Calculated properties

Crystal  Case  Functional  Remark  Result
Cu on Ga's site with added H near the interface of amorphous Al2O3 on amorphous InGaZnO4  1.9 Å into the amorphous InGaZnO4 from interface 1  DFT-r2SCAN  one site in one model; one charge is only metastable; the glass itself may hold the carrier; includes a wider rearrangement of the stack; its depth differs with its charge; the same calculation in HSE06 missed its lab check  (+2/+1) charge transition level above the VBM of amorphous InGaZnO4 -0.72 eV
V_O with added N near the a-SiO2/a-InGaZnO4 interface (model 2)  0.5 Å into the amorphous InGaZnO4 from interface 1  HISS  one site in one model; a metastable level in HSE06; the glass itself may hold the carrier; includes a wider rearrangement of the stack; the same calculation in HSE06 missed its lab check  (+1/0) charge transition level above the VBM of amorphous InGaZnO4 0.97 eV